First-principles data

According to r²SCAN, Mg solute at the Σ7(21-30)[0001] STGB in hcp Ru (substituting on the most compressed Ru site, one solute atom per 0.61 nm²) (remark: this method missed its lab check) has a ΔE_seg (bulk Ru substitutional reference, negative = exothermic segregation) of -0.55 eV.